the reaction CH3CH2CH2CH* → CH3CH2CH2C* + H* on Al-terminated Ni2Al3(10-11); harmonic transition-state theory on r2SCAN+rVV10//rev-vdW-DF2 (remark: the same calculation in rev-vdW-DF2 missed its lab check on barriers); 200 °C forward rate constant, log10(k/s⁻¹) 0.8; 300 °C forward rate constant, log10(k/s⁻¹) 3.0; 400 °C forward rate constant, log10(k/s⁻¹) 4.5; common logarithm of the rate constant of the back reaction in s⁻¹ per site, at 300 °C and unit coverages -3.4
the reaction ZrHI3* + H* → ZrI3* + H2* on Al-terminated D023-ZrAl3(110); harmonic transition-state theory on rev-vdW-DF2 (remark: this method missed its lab check on barriers; the saddle is only one stage's, and another may be higher; a lower path, on which other bonds change too, may exist; DFT didn't follow the whole path); log10 of the site-normalized forward rate constant in s⁻¹ at unit coverages, 200 °C 2.3; log10 of the site-normalized forward rate constant in s⁻¹ at unit coverages, 300 °C 4.6; log10 of the site-normalized forward rate constant in s⁻¹ at unit coverages, 400 °C 6.1; common logarithm of the rate constant of the back reaction in s⁻¹ per site, at 300 °C and unit coverages 9.2
the reaction Ir(hfac)(CO)2* → Ir(CO)2* + hfac* on Ir(111) precovered with 5.0 O per nm², 1.61 nm² cell, hfac: hexafluoroacetylacetonate; harmonic transition-state theory on optB88-vdW//rev-vdW-DF2 (remark: the same calculation in rev-vdW-DF2 missed its lab check on clean surfaces' barriers; the barrier may be far too high, as the path may not begin at the reactant's lowest pose; DFT didn't follow the whole path; may be too fast, as any rise to the separated fragments isn't counted); 200 °C forward rate constant, log10(k/s⁻¹) -3.2; 300 °C forward rate constant, log10(k/s⁻¹) -0.5; 400 °C forward rate constant, log10(k/s⁻¹) 1.5; log10 of the reactive uptake coefficient at 300 °C, excluding site blocking by the layer 0.0
the reaction CoCp(CO)2* → CoCp(CO)* + CO* on Co/Si-terminated CoSi(100) precovered with 5.1 I per nm², 1.56 nm² cell; harmonic transition-state theory on RPBE//rev-vdW-DF2 (remark: may be too fast, as any rise to the separated fragments isn't counted; the reactant is unbound in this method, so this means little); 200 °C forward rate constant, log10(k/s⁻¹) 7.0; 300 °C forward rate constant, log10(k/s⁻¹) 8.0; 400 °C forward rate constant, log10(k/s⁻¹) 8.7
AlH(CH3)2* → AlH(CH3)* + CH3* on hfac-precovered (2.2 nm⁻²) Al-terminated θ-CuAl2(001), 1.83 nm² cell, hfac: hexafluoroacetylacetonate; harmonic transition-state theory on RPBE//rev-vdW-DF2 (remark: the layer rearranges into a lower form than its reference; counts from the reactant's rearranged layer; the search may have missed a lower arrangement of the layer); 200 °C forward rate constant, log10(k/s⁻¹) 8.5; 300 °C forward rate constant, log10(k/s⁻¹) 9.2; 400 °C forward rate constant, log10(k/s⁻¹) 9.8
reaction NiCp(NO)* → Ni(Cp)* + NO* on Al/Ni-terminated NiAl(110) precovered with 10.7 H per nm², 0.94 nm² cell; harmonic transition-state theory on optB88-vdW//rev-vdW-DF2 (remark: the same calculation in rev-vdW-DF2 missed its lab check on clean surfaces' barriers; the layer rearranges into a higher form than its reference, and a lower one may exist; the barrier may be too high, as the path starts above the reactants' lowest state; may be too fast, as any rise to the separated fragments isn't counted); 200 °C forward rate constant, log10(k/s⁻¹) 3.2; 300 °C forward rate constant, log10(k/s⁻¹) 4.9; 400 °C forward rate constant, log10(k/s⁻¹) 6.1
step CH3OH* → CH2OH* + H* on DMBD-precovered Ru(10-15) (1.2 DMBD/nm²), 1.69 nm² cell, dmbd: 2,3-dimethylbutadiene; harmonic transition-state theory on RPBE//rev-vdW-DF2; 200 °C forward rate constant, log10(k/s⁻¹) 6.9; 300 °C forward rate constant, log10(k/s⁻¹) 7.7; 400 °C forward rate constant, log10(k/s⁻¹) 8.3; common logarithm of the rate constant of the back reaction in s⁻¹ per site, at 300 °C and unit coverages 4.3
HfF4* + SiI3* → HfF3* + SiFI3* on the Si-terminated HfSi(210) surface, Miller indices referred to axes b < c < a; harmonic transition-state theory on r2SCAN+rVV10//rev-vdW-DF2 (remark: the same calculation in rev-vdW-DF2 missed its lab check on barriers; an adsorbate has partly split; close to its periodic image, so may depend on the cell's size; a much lower path may exist; only an estimate, as no saddle converged; further bonds break past the saddle); log10 of the site-normalized forward rate constant in s⁻¹ at unit coverages, 200 °C -14.0; log10 of the site-normalized forward rate constant in s⁻¹ at unit coverages, 300 °C -9.3; log10 of the site-normalized forward rate constant in s⁻¹ at unit coverages, 400 °C -6.0; common logarithm of the rate constant of the back reaction in s⁻¹ per site, at 300 °C and unit coverages -0.7
the reaction SiHF2* → SiF2* + H* on Rh(100); harmonic transition-state theory on rev-vdW-DF2 (remark: this method missed its lab check on barriers; no saddle was found on the path); 200 °C forward rate constant, log10(k/s⁻¹) 13.0; 300 °C forward rate constant, log10(k/s⁻¹) 13.1; 400 °C forward rate constant, log10(k/s⁻¹) 13.1; common logarithm of the rate constant of the back reaction in s⁻¹ per site, at 300 °C and unit coverages 3.5
dissociation Si3H8* → SiH3SiHSiH3* + H* on the mixed Ru/Si-terminated RuSi(110) surface (CsCl structure) precovered with 3.1 PF3 per nm², 0.97 nm² cell; harmonic transition-state theory on rev-vdW-DF2 (remark: this method missed its lab check on clean surfaces' barriers; an adsorbate has partly split; it may split as it lands); 200 °C forward rate constant, log10(k/s⁻¹) 7.0; 300 °C forward rate constant, log10(k/s⁻¹) 8.0; 400 °C forward rate constant, log10(k/s⁻¹) 8.7
decomposition of surface-bound SiCl4 to surface-bound SiCl3 and Cl on Si-terminated TaSi2(10-12) bearing an Cl precoverage of 7.9 per nm², 1.53 nm² cell; harmonic transition-state theory on rev-vdW-DF2 (remark: this method missed its lab check on clean surfaces' barriers; the surface itself rearranges; the layer rearranges into a lower form than its reference; the layer has a lower arrangement that the search missed; the barrier may be too high, as the path starts above the reactants' lowest state; counts from the reactant's rearranged layer; the top may be too high, as its layer is in a higher form than the reactant's; may include a further rebuilding of the surface; DFT didn't follow the whole path; may be too fast, as any rise to the separated fragments isn't counted); 200 °C forward rate constant, log10(k/s⁻¹) -11.1; 300 °C forward rate constant, log10(k/s⁻¹) -7.1; 400 °C forward rate constant, log10(k/s⁻¹) -4.3
HCHO* → HCO* + H* on EtCp-precovered Mo(110) (2.3 EtCp/nm²), 1.75 nm² cell; harmonic transition-state theory on optB88-vdW//rev-vdW-DF2 (remark: the same calculation in rev-vdW-DF2 missed its lab check on clean surfaces' barriers); 200 °C forward rate constant, log10(k/s⁻¹) 6.8; 300 °C forward rate constant, log10(k/s⁻¹) 7.9; 400 °C forward rate constant, log10(k/s⁻¹) 8.7; common logarithm of the rate constant of the back reaction in s⁻¹ per site, at 300 °C and unit coverages 4.2